Computed values

When HfZrO₄ [P-4m2] (uniaxial strain ε = +1.2% along [001]) is calculated with GW (G₀W₀@PBE), the theoretical minimum direct energy gap is 6.038 eV.